Formula  Symmetry  Method  Average energy of a set of vacancies [eV]
iron cobalt germanide (Fe5Co4Ge)  C2/m  r2SCAN  1.18
CsCl-type LaZn  Pm-3m  r2SCAN  1.25